| formula | space group | method | remark | SiO<sub>2</sub>–CO<sub>2</sub> mixing energy (P1 endmembers as reference) [meV per atom] |
|---|---|---|---|---|
| SiC<sub>3</sub>O<sub>8</sub> | C2 | WC | doubtful: it includes the strain energy of another functional's geometry | 19.60 |
| SiCO<sub>4</sub> | P1 | GGA-PBEsol | - | 27.66 |